Crystal	Space group	Case	Method	Calculated smallest direct gap [eV]
Al2RuHf	F-43m, no. 216	using the TiRuAl2 cell parameters	HSEsol	0.663